Calculated properties

Crystal, Space group, Theory, Magnetic moment [μB/atom]
orthorhombic LaAsTe, #62, r²SCAN, 0.0
tetragonal Cd₃BeTe₄, #121, r²SCAN+rVV10, 0.0
rocksalt LaN, #225, r²SCAN+rVV10, 0.0
Li2MgIn, Fm-3m, r²SCAN, 0.0
trigonal SrSiTeO₆, #149, HSE06, 0.0
orthorhombic Ti₃IrN, #63, r²SCAN, 0.0
monoclinic Ti₁₀O₁₃, #12, PBEsol, 0.0
tetragonal Zr₅Te₄, #87, r²SCAN, 0.0